DFT results

PBE predicts that ordered GaTe$_{0.5}$S$_{0.5}$ (Ima2, orthorhombic) (under biaxial strain of +1.5% in the (001) plane) has a cell parameter a of 6.438 Å, a b of 7.710 Å, a c-axis lattice parameter of 8.536 Å, a theoretical density of 4.689 g/cc, a mean nearest-neighbor separation of 2.636 Å and a strain along the (001) plane normal of -2.823 %.

PBE predicts that LaAgZn (P-6m2) has a cell parameter a of 4.744 Å, a c-axis lattice parameter of 3.682 Å, a theoretical density of 7.222 g/cc, a mean nearest-neighbor separation of 2.926 Å, a min. La–1NN distance of 3.300 Å and a largest La–ligand distance in the first coordination shell of 3.682 Å.

r²SCAN+D3(BJ) gives Bi2Te3-type indium(III) telluride a cell parameter a of 4.271 Å, a c-axis lattice parameter of 29.30 Å, a theoretical density of 6.591 g/cc and a mean nearest-neighbor separation of 2.933 Å. Experimentally, it has a = 4.27, c = 29.65 Å (tetradymite type, high-pressure phase). Experimentally, In2Te3 (cubic, F-43m) has a density of 5.75 g/cm³ (298 K).

r2SCAN predicts that Sr2ZrNbO6 (P4/mmm) has a cell parameter a of 5.790 Å, a c-axis lattice parameter of 4.095 Å, a theoretical density of 5.507 g/cc and a mean nearest-neighbor separation of 2.198 Å.